DFT results

r2SCAN+rVV10 gives the etch step (*O)SiF3 + HF(g) + HF(g) → *OH + HF(g) + SiF4(g) (HF breaking the last Si-O back bond, with a second HF as the proton's relay; once the site has reacted with 2 HF) on a-SiO2 (1.4 free OH nm⁻²) (initial d(Si-F) = 1.56, 1.57, 1.58 Å and d(Si-O) = 1.59 Å at the reacting Si, 1.59 Å bond broken, cell area 1.45 nm²) (remark: one patch of a glass that a learned potential made; one site of one small amorphous model; the surface is metastable, as it has a lower form) a highest occupied level of the slab relative to the vacuum level before reaction of -7.97 eV, an E_LUMO − E_vac of the slab before reaction of -2.32 eV, a highest occupied energy level of the slab relative to vacuum after the reaction step and removal of any gaseous product of -7.46 eV and a lowest unoccupied eigenvalue of the reacted slab, referenced to the vacuum level, with no gas-phase products present of -1.80 eV.
r2SCAN+rVV10 predicts that the reaction O-H* + AlMe2Cl → O-AlMeCl* + CH4 (first ligand exchange) on amorphous HfO2 with 6.7 OH per nm² (1.19 nm² cell) (remark: one patch of a glass that a learned potential made) has a highest occupied level of the slab relative to the vacuum level before the reaction of -5.68 eV and a vacuum-referenced LUMO level of the slab prior to the reaction of -1.43 eV.
r2SCAN+rVV10 gives the etch step (*Si)(*SiH)2Si• + C2F6(g) → (*Si)(*SiH)2SiF + CF3(CF2)(g) (the dangling bond taking F from C2F6) on hydrogen-terminated silicon (110) with one Si-H bond per top-layer atom (1.25 nm² slab model) (remark: its k-points omit Γ, so the gap may be too wide) a highest occupied level of the slab relative to the vacuum level before reaction of -5.07 eV, an E_LUMO − E_vac of the slab before reaction of -3.87 eV and a highest occupied energy level of the slab relative to vacuum after the reaction step and removal of any gaseous product of -5.45 eV.
r2SCAN+rVV10 predicts that the etch step (*Ge)2(*GeH)Ge• + CH3Cl(g) → (*Ge)2(*GeH)GeCl + CH3(g) (the dangling bond taking Cl from CH3Cl) on H/Ge(100)-(2×1) with H-Ge-Ge-H dimers (1.28 nm² slab model) (remark: its k-points omit Γ, so the gap may be too wide) has a highest occupied level of the slab relative to the vacuum level before reaction of -4.93 eV, an E_LUMO − E_vac of the slab before reaction of -4.18 eV and a highest occupied energy level of the slab relative to vacuum after the reaction step and removal of any gaseous product of -5.22 eV.
r2SCAN+rVV10 predicts that the reaction O-H* + O-Zr(NEtMe)3* → (O)2Zr(NEtMe)2* + HNEtMe (later ligand exchange; following O-H* + Zr(NEtMe)4 → O-Zr(NEtMe)3* + HNEtMe; the grafted Zr is bonded to one O and two OH of the surface) on hydroxylated α-Al2O3(0001) (15.3 bridging OH nm⁻²) (lateral cell size 1.37 nm²) has a highest occupied level of the slab relative to the vacuum level after the reaction and removal of any gaseous product of -4.57 eV, a vacuum-aligned lowest empty level of the slab after reaction and purge of any gaseous product of -1.24 eV and a shift in the cell's dipole toward the vacuum after the step and purge of any gaseous product, referenced to the pre-step surface of 0.16 e Å.
r2SCAN+rVV10 gives the etch step F2(g) → 2 F (each on 1 Si) (F2 breaking its F-F bond) on clean β-Si3N4(0001) surface (1.50 nm² slab model) (remark: the surface is metastable, as it has a lower form) a highest occupied level of the slab relative to the vacuum level before reaction of -6.21 eV, an E_LUMO − E_vac of the slab before reaction of -3.33 eV and a change in the slab's outward dipole per simulation cell from the unreacted surface to the products before desorption of -0.31 e Å.
r2SCAN+rVV10 gives the etch step (*Ge)2GeCl2 → the surface without it + GeCl2(g) (GeCl2 leaving; once the site has reacted with 1 HCl) on Cl-terminated Si0.5Ge0.5(100)-(2×1) with one Cl per dimer atom (at the Ge that starts bonded to Cl at 2.17, Cl at 2.18, Ge at 2.45 and Ge at 2.46 Å, whose 2.45 Å bond breaks, whose 2.46 Å bond breaks, 1.22 nm² cell) (remark: includes the strain of a crowded layer; its k-points omit Γ, so the gap may be too wide; one random arrangement of the alloy) a highest occupied level of the slab relative to the vacuum level before reaction of -6.32 eV, an E_LUMO − E_vac of the slab before reaction of -4.81 eV, a highest occupied energy level of the slab relative to vacuum after the reaction step and removal of any gaseous product of -6.30 eV and a lowest unoccupied eigenvalue of the reacted slab, referenced to the vacuum level, with no gas-phase products present of -5.68 eV.